DFT results

Crystal & Space group & Method & Result \\
\hline
Al₃ZrHf₅ & No. 193 & r²SCAN & mean Bader charge (Hf) 0.51 e; mean Bader charge (Zr) 0.72 e; mean Bader charge (Al) -1.09 e \\
Sc₃GeN & No. 221 & r²SCAN & plasma frequency 4.06 eV; rms Fermi velocity 4.30 ×10⁵ m/s; resistivity times mean free path 12.9 ×10⁻¹⁶ Ω m² \\